First-principles data

formula	symmetry	theory	theoretical offset of the absorption onset above the band gap [eV]	absorption threshold for vertical transitions at α = 10 μm⁻¹ [eV]	optical absorption coefficient for vertical transitions at a wavelength of 589 nm [per μm]	ideal solar cell efficiency for a 0.5 μm thick absorber with direct absorption only [%]
Rb₂SiTe₂S	P1̄	r2SCAN+rVV10 shifted to the HSE06 gap	0.40	3.54	0.00	3.4
Cs₃Mg₂PuCl₉	P3̄m1	r2SCAN+rVV10 shifted to the HSE06 gap	0.20	7.45	2.8	23.8